{"formula": "Ir interstitial in hydrogenated amorphous silicon nitride (a-SiN:H, 20 at.% H)", "case": "in the -1 charge state, mean over the most stable site of each cell", "xc": "r²SCAN", "remark": "this method missed its lab check; the glass is a bond-switching model", "distance between Ir and the closest atom [Å]": 1.58}
{"formula": "layered hexagonal (held flat) ZnO with uncompensated vacancies on 6.25% of the O sites", "case": "Zn₄₈O₄₅ supercell, zero stress", "xc": "HSE06 on r2SCAN+rVV10 geometries", "remark": "this method missed its lab check", "theoretical electronic band gap (counting any defect levels) [eV]": 2.60}